Calculated properties

We ran DFT (LDA) on rock salt-type GaN:Be,Si (8.33% Be, 8.33% Si, relative to all cations) (fully relaxed Ga40Be4Si4N48 supercell, one special quasi-random structure) (remark: the same calculation in r2SCAN+rVV10 missed its lab check) and found that its energy relative to the wurtzite-type (B4) structure is 844.8 meV per formula unit.
We ran DFT-r2SCAN on an O atom (bonded to 2 In and 1 Ga; 3.10 Å from the defect) at an O vacancy (charge 0; the missing O was bonded to 3 In and 1 Zn; nearest metals In at 1.9 Å, In at 2.2 Å, Zn at 2.5 Å, In at 2.6 Å and Ga at 3.2 Å) in amorphous indium gallium zinc oxide with an atomic ratio of In:Ga:Zn = 4:1:1 (remark: not checked against measurements; a learned potential made the glass; with the core hole its sign may differ) and found that its initial-state O 1s binding energy relative to the average for oxygen in the defect-free film is 0.10 eV and its O 1s BE shift (initial state only, same atom, defective minus pristine) is 0.03 eV.